Calculated properties

Task: estimate the LDA on r²SCAN+rVV10 geometries result for a ferroelectric o-phase (Pca21) Hf₀.₅Zr₀.₅O₂ (001) layer between two grounded W (110) contacts (8 cation layers thick, ordered cation sublattice, bcc W matched to the film's in-plane cell, single-domain model with abrupt interfaces, polarization taken relative to cubic fluorite, Nb-substituted first electrode plane at the top interface) (remark: not checked against measurements; such voltages were far off in lab checks, mostly with the wrong sign).
Answer: built-in voltage (top electron barrier minus bottom, at zero displacement field) -0.45 V